Simulation summary

1. BaCdPF in P4/nmm, carriers: electrons, per-atom: 0.05: DFT-PBEsol (remark: the doped crystal may be unstable) Tc at 0.05 e/atom electron doping 1.4 K, superconducting transition temperature from anisotropic theory with 0.05 added electrons per atom 1.6 K, EPC constant λ for n-type doping of 0.05 electrons/atom 0.52, logarithmically averaged phonon energy ħω_log with 0.05 added electrons per atom 10.7 meV
2. SrAu₂O₄ in I4₁/a, carriers: electrons, per-atom: 0.05: DFT-PBEsol Tc at 0.05 e/atom electron doping 0.8 K, superconducting transition temperature from anisotropic theory with 0.05 added electrons per atom 1.6 K, EPC constant λ for n-type doping of 0.05 electrons/atom 0.40, logarithmically averaged phonon energy ħω_log with 0.05 added electrons per atom 21.8 meV
3. BaCaPb in Pnma, carriers: electrons, per-atom: 0.05: DFT-PBEsol Tc at 0.05 e/atom electron doping 0.5 K, superconducting transition temperature from anisotropic theory with 0.05 added electrons per atom 0.5 K, EPC constant λ for n-type doping of 0.05 electrons/atom 0.43, logarithmically averaged phonon energy ħω_log with 0.05 added electrons per atom 7.4 meV